formula, symmetry, case, theory, remark, result
cubic diamond (C), -, "Ca at a substitutional site (Ca_{C}), neutral, 1e20 defects/cm³", r²SCAN + T-matrix and Boltzmann transport, "this method missed its lab check; rough, as its electronic state depends on the k-points; sensitive to a small gap between the defect's levels", average inverse relaxation time for phonon-defect scattering at 4 THz 1.9 ns⁻¹; average inverse relaxation time for phonon-defect scattering at 6 THz 240 ns⁻¹; average inverse relaxation time for phonon-defect scattering at 8 THz 280 ns⁻¹; average inverse relaxation time for phonon-defect scattering at 12 THz 140 ns⁻¹; average inverse relaxation time for phonon-defect scattering at 16 THz 160 ns⁻¹; average inverse relaxation time for phonon-defect scattering at 24 THz 150 ns⁻¹
zinc-blende GeSi, F-43m, "Ir on Ge's site, ordered model, neutral, 1 unpaired electron, 1e20 defects/cm³", r²SCAN + T-matrix and Boltzmann transport, "this method missed its lab check; leaves out scattering by the defect's spin or reorientation; the real, disordered material conducts heat much less well", average inverse relaxation time for phonon-defect scattering at 0.5 THz 0.14 ns⁻¹; average inverse relaxation time for phonon-defect scattering at 1 THz 3.5 ns⁻¹; average inverse relaxation time for phonon-defect scattering at 1.5 THz 77 ns⁻¹; average inverse relaxation time for phonon-defect scattering at 2 THz 190 ns⁻¹; average inverse relaxation time for phonon-defect scattering at 3 THz 85 ns⁻¹; average inverse relaxation time for phonon-defect scattering at 4 THz 68 ns⁻¹